Task: estimate the PBEsol+D3(BJ) result for ordered Mg$_{0.5}$Zn$_{0.5}$O (R3m, No. 160) (+2.4% biaxial strain in (0001), no Poisson relaxation).
Answer: conduction-band effective mass 0.23 m_0

Q: What does GGA-PBE give for RuCoNiAl3 (P4mm) (on the lattice of RuIrNiAl3)?
A: The net magnetic moment μ is 0.02 μB/atom.

Q: What does MACE-MPA-0 (machine-learned potential) give for TiSnSi2O8 (Pm)?
A: The volume is 9.8 Å³ per atom.

Task: estimate the SevenNet-0 (machine-learned potential) result for ordered Rb$_{0.5}$Na$_{0.5}$HO (Pm, No. 6) (+3% equibiaxial strain in (001)).
Answer: volume 17.9 Å³ per atom